At the HISS level, SrIrIn2 in Cmcm shows an electronic density of states near the Fermi level (within about 0.4 eV) of 0.390 states/eV per atom.
At the r2SCAN+rVV10 level, Ti2V11 in R-3m shows an electronic density of states near the Fermi level (within about 0.4 eV) of 1.221 states/eV per atom.
At the r2SCAN+SOC level, a Ge dopant on an Al site (next to 4 Pt) in Al$_3$CuPt$_2$ in #115 (on 1 of 12 sublattice sites) shows an electronic density of states near the Fermi level (within about 0.4 eV) of 0.372 states/eV per atom.
According to HSE06+D3(BJ), VZrHfTe$_6$ in #8 has an electronic density of states near the Fermi level (within about 0.4 eV) of 0.228 states/eV per atom, a spin polarisation near the Fermi level of 14.58 % and a maximum local spin moment of 2.039 μB.
According to SCAN+rVV10, a neutral missing Ga atom (site 1 of 4) in AlGa$_9$Mg$_2$ in #123 (24-atom supercell) has an electronic density of states near the Fermi level (within about 0.4 eV) of 0.361 states/eV per atom.
At the r2SCAN meta-GGA level, a Fe dopant on a Ni site in NiTi$_4$C$_2$ in #63 (on 1 of 6 sublattice sites) shows an electronic density of states near the Fermi level (within about 0.4 eV) of 0.534 states/eV per atom.
According to r2SCAN meta-GGA, a neutral Ir vacancy in Sc2IrNi3 in R-3m (24-atom cell) has an electronic density of states near the Fermi level (within about 0.4 eV) of 0.848 states/eV per atom.
According to vdW-DF-cx, AlInLa in #62 has an electronic density of states near the Fermi level (within about 0.4 eV) of 0.691 states/eV per atom.
At the rVV10 level, the neutral vanadium self-interstitial in VW$_3$S$_5$Se$_3$ in #156 (36-atom supercell) shows an electronic density of states near the Fermi level (within about 0.4 eV) of 0.302 states/eV per atom, a spin polarisation near the Fermi level of 1.57 %, a net spin magnetisation per cell of 1.731 μB and a maximum local spin moment of 1.646 μB.
At the HSE06 hybrid DFT level, a Ni dopant on a Pd site in CuAg$_3$Pd$_4$ in #12 (on 1 of 16 sublattice sites) shows an electronic density of states near the Fermi level (within about 0.4 eV) of 0.323 states/eV per atom.
According to HSE06 hybrid DFT, a neutral missing Y atom in Ta$_2$YN$_4$ in #63 (42-atom supercell) has an electronic density of states near the Fermi level (within about 0.4 eV) of 0.073 states/eV per atom.
According to SG4, a Pt dopant on an Ir site (4-fold site) in Sn$_2$Ir$_2$Ba in #67 (on 1 of 12 sublattice sites) has an electronic density of states near the Fermi level (within about 0.4 eV) of 0.613 states/eV per atom.
At the DFT (PBEsol) level, Hf substituting for Ti (next to 4 Cu and 4 Ru) in Ti4Ru3Cu in Pmmm (1 in 16) shows an electronic density of states near the Fermi level (within about 0.4 eV) of 0.599 states/eV per atom.
At the r2SCAN meta-GGA level, Cu$_2$Au$_4$Ni in #139 shows an electronic density of states near the Fermi level (within about 0.4 eV) of 0.429 states/eV per atom.
According to HSE06 hybrid DFT, Al$_3$Ni$_2$IrY$_3$ in #157 has an electronic density of states near the Fermi level (within about 0.4 eV) of 0.611 states/eV per atom.
At the HSE06 hybrid DFT level, a Pt dopant on a Ni site (6-fold site) in Ni$_2$PdCoSi$_4$ in #6 (25% Pt-doped) shows an electronic density of states near the Fermi level (within about 0.4 eV) of 0.192 states/eV per atom.